Calculated properties

Si-N cleavage reaction in the SiN_x wet etch by aqueous HF (model cluster SiF3-NHSiH3), extra explicit waters: 6, etchant: 1 M, mechanism: associative
functional: LC-ωPBE-D3(BJ)/SMD//B3LYP-D4
remark: this method missed its lab check; the change with temperature is unreliable; ωB97M-V's Si-N barriers are far below those from measured etch rates
log10(k_Eyring/s⁻¹) per bond at 80 °C with 1 mol/L etchant: 5.6

aqueous cleavage of the Si-O bond of SiH(SiH3)2-OH (a cluster model of silicon) by OH⁻, extra explicit waters: 3, etchant: 1 M, mechanism: associative
functional: r2SCAN-D4/SMD//B3LYP-D4
remark: this method missed its lab check; the change with temperature is unreliable
log10(k_Eyring/s⁻¹) per bond at 80 °C with 1 mol/L etchant: 4.8

F⁻-induced Si–O bond scission in Si(OSiH3)(CH3)2–OSiH3 (low-k SiCOH cluster model) in aqueous solution, extra explicit waters: 3, etchant: 1 M, mechanism: associative
functional: r2SCAN-D4/SMD//B3LYP-D4
remark: this method missed its lab check; the change with temperature is unreliable
log10(k_Eyring/s⁻¹) per bond at 80 °C with 1 mol/L etchant: -0.6

the aqueous cleavage of the Si-N bond of Si(NHSiH3)(NH2)2-NHSiH3 (a cluster model of silicon nitride) by HF with HCl, 3 further explicit waters, etchant at 1 mol/L, its parts already together, associative path
functional: ωB97M-V/C-PCM//B3LYP-D4
remark: this method missed its lab check; the change with temperature is unreliable; probably overstates the barrier, as another protonated group would leave first; ωB97M-V's Si-N barriers are far below those from measured etch rates
log10 of the Eyring rate constant per bond (s⁻¹) at 80 °C and 1 M preassociated etchant: 4.6

Si-N cleavage reaction in the SiN_x wet etch by aqueous HCl (model cluster Si(NH2)2F-NHSiH3), 1 M pre-complexed etchant, +3 explicit H2O, associative route
functional: PBE0-D3(BJ)/SMD//B3LYP-D4
remark: this method missed its lab check; the change with temperature is unreliable; probably overstates the barrier, as another protonated group would leave first; another of the molecules may react from a side branch more easily; ωB97M-V's Si-N barriers are far below those from measured etch rates
log10 of the Eyring rate constant per bond (s⁻¹) at 80 °C and 1 M preassociated etchant: 1.6

the aqueous cleavage of the Zn-Se bond of Zn(OH)(H2O)2-SeH (a cluster model of ZnSe) by acid hydrolysis with H3O⁺, 3 further explicit waters, etchant at 1 mol/L, hydrolysis
functional: PBE0-D3(BJ)/SMD//B3LYP-D4
remark: this method missed its lab check; the change with temperature is unreliable; the metal has fewer neighbors than in many solids, so may react far more easily than its film; the metal may hold too few waters; ωB97M-V's barriers on metals are below measured ones
log10(k_Eyring/s⁻¹) per bond at 80 °C with 1 mol/L etchant: 4.7
log10(k_Eyring/s⁻¹) per bond at 160 °C with 1 mol/L etchant: 6.3

Ge–Ge bond cleavage by water in the Ge cluster model Ge(OH)2F-GeH3 in the aqueous phase, extra explicit H2O: 3, medium: pure water, mechanism: associative
functional: PBE0-D3(BJ)/SMD//B3LYP-D4
remark: this method missed its lab check; the change with temperature is unreliable; ωB97M-V's barriers for Ge and SiGe are far above those from measured etch rates
log10 k (Eyring, per bond, k in s⁻¹, 80 °C, pure water): -11.5
log10 k (Eyring, per bond, k in s⁻¹, 160 °C, pure water): -8.6

aqueous acid attack by H3O⁺ on cluster-modeled SiO2 (Si(OH)F2-OSiH3) with hydrolytic Si-O bond rupture, 1 extra explicit H2O, 1 M etchant, associative mechanism
functional: LC-ωPBE-D3(BJ)/SMD//B3LYP-D4
remark: this method missed its lab check; the change with temperature is unreliable; with so few waters the barrier may be far off
log10(k_Eyring/s⁻¹) per bond at 80 °C with 1 mol/L etchant: -3.8
log10(k_Eyring/s⁻¹) per bond at 160 °C with 1 mol/L etchant: -2.3

the aqueous cleavage of the Al-As bond of AlCl2(H2O)-AsH2 (a cluster model of AlAs) by H3PO4, 3 further explicit waters, etchant at 1 mol/L, a path on which the metal first binds the new group
functional: PBE0-D3(BJ)/SMD//B3LYP-D4
remark: this method missed its lab check; the change with temperature is unreliable; the metal has fewer neighbors than in many solids, so may react far more easily than its film; the metal may hold too few waters; ωB97M-V's barriers on metals are below measured ones
log10(k_Eyring/s⁻¹) per bond at 80 °C with 1 mol/L etchant: 5.3
log10(k_Eyring/s⁻¹) per bond at 160 °C with 1 mol/L etchant: 6.6

aqueous-phase reaction of F⁻ with Si(SiH3)F2-SiH3 (Si cluster model) that breaks the Si-Si bond, 1 extra explicit H2O, 1 M etchant, associative mechanism
functional: DLPNO-CCSD(T)/CBS//B3LYP-D4 plus ωB97M-V/SMD solvation
remark: this method missed its lab check; the change with temperature is unreliable; rough, as its top isn't a saddle; with so few waters the barrier may be far off
log10(k_Eyring/s⁻¹) per bond at 80 °C with 1 mol/L etchant: 3.7

HF2⁻ attack on a GeH2(SiH3)-SiH3 cluster representing SiGe with Ge–Si bond rupture in aqueous medium, 4 more waters included explicitly, 1 mol dm⁻³ etchant, proceeds directly with no adduct
functional: LC-ωPBE-D3(BJ)/SMD//B3LYP-D4
remark: this method missed its lab check; the change with temperature is unreliable; ωB97M-V's barriers for Ge and SiGe are far above those from measured etch rates
log10(k_Eyring/s⁻¹) per bond at 80 °C with 1 mol/L etchant: -13.0

the aqueous oxidation of the Si-Ge bond of Si(GeH3)(SiH3)(OH)-GeH3 (a cluster model of SiGe) by peracetic acid, 3 further explicit waters, etchant at 1 mol/L, multistep oxidation
functional: PBE0-D3(BJ)/SMD//B3LYP-D4
remark: this method missed its lab check; the change with temperature is unreliable; ωB97M-V's barriers for Ge and SiGe are far above those from measured etch rates
log10(k_Eyring/s⁻¹) per bond at 80 °C with 1 mol/L etchant: -0.4